DFT results

barium nickel trioxide in P63mc (-1% biaxial strain in the (10-10) plane) was studied in DFT (r2SCAN) (remark: doubtful), where its average electron effective mass equals 1.46 mₑ. Within DFT (r2SCAN), NbCoGe in Pnma (+0.75% uniaxial strain along [001]) is found to have a cell volume per atom of 14.0 Å³/atom. Within DFT (r2SCAN), In2AlGaSe6 in P1 (+2.25% uniaxial strain along [001]) (remark: doubtful) is found to have a direction-averaged hole mass mh (harmonic mean) of 0.479 mₑ. Within hybrid DFT (HSE06), Zr4Ti2WBi in Amm2 is found to have a D(E) averaged from about 0.2 eV below to about 0.2 eV above EF of 0.493 states/eV per atom. tetrafluorogermane in Fdd2 was studied in PBE0, where its calculated minimum direct energy gap equals 8.679 eV. AgCu2Sb4 in R-3m was studied in hybrid DFT (HSE06) (remark: doubtful: it relaxed to a cell whose proportions differ from the given one's by over 8%), where its calculated Eg equals 0.00 eV. Mg5Ag6Al in Immm was studied in DFT-PBEsol, where its wavenumber of the lowest-lying optical phonon at the Brillouin zone centre (negative if imaginary) equals 43.27 cm-1. Within r2SCAN+D3(BJ), ordered MoS0.5Se1.5 in P3m1 (+1.5% biaxial strain in the (0001) plane) is found to have an energy difference ΔE with respect to the unstrained lattice of 6.214 meV/atom and a ⟨σ∥⟩ (tension positive) of 3.437 GPa. FrCsMnF5 in Pmmm was studied in hybrid DFT (HSE06), where its E_f equals -2.88 eV per atom. Fe6BN2 in P-31m (at 15 GPa) was studied in DFT-PBEsol, where its D(E) averaged from about 0.2 eV below to about 0.2 eV above EF equals 1.076 states/eV per atom, its spin polarisation of the electronic states near the Fermi level equals -48.30 % and its maximum spin magnetic moment on a single atom equals 1.401 μB. Within optB88-vdW, ordered Hf2.5Ti0.5Rh2 in P4/mmm is found to have a D(E) averaged from about 0.2 eV below to about 0.2 eV above EF of 0.814 states/eV per atom. PdNb2Se6 in C2/m (-1.5% biaxial strain in the (100) plane, other dimensions held) was studied in HSE06+D3(BJ), where its D(E) averaged from about 0.2 eV below to about 0.2 eV above EF equals 0.119 states/eV per atom. Within DFT (r2SCAN), ordered Si2.5Ge0.5P4 in Cc (remark: doubtful: it includes the strain energy of another functional's geometry) is found to have an E_f of 0.00 eV per atom. Ac2HfN2S2 in I4/mmm (+3% uniaxial strain along [001], other dimensions held) was studied in DFT (r2SCAN), where its energy difference ΔE with respect to the unstrained lattice equals 7.708 meV/atom and its tension-positive uniaxial stress equals 3.861 GPa. Sc2IrCo in I41/amd was studied in PET-OMat-S (machine-learned potential), where its cell volume per atom equals 16.1 Å³/atom. C7H5Br2NO2 in P-1 (at 1.5 GPa) was studied in r2SCAN+D3(BJ), where its calculated minimum direct energy gap equals 2.915 eV.